According to r2SCAN with HSE06 band edges, the point defect Sb_Pb in rhombohedral O6 Pb2 Ti1 Zr1 [R3m] (on the 3a site with 9 O neighbours at a mean 2.77 Å) (remark: such peaks were too low in GaN; this method missed its lab check on levels) has a peak photon energy emitted if electron capture by the +3 charge state is radiative of 1.00 eV.